We ran PBE0-D3(BJ) on the gas-phase reaction Ta(NtBu)Br3 → Ta(NtBu)Br2 + Br and found that its r(Ta-Br), leaving ligand, reactant geometry is 2.433 Å, its overall Wiberg-Mayer bond order between the leaving ligand and the rest of the complex is 0.99, its relaxed force constant of the bond that breaks is 225 N/m, its net Bader charge on the leaving group in the reactant is -0.55 e and its D_e to unrelaxed fragments is 452 kJ mol⁻¹.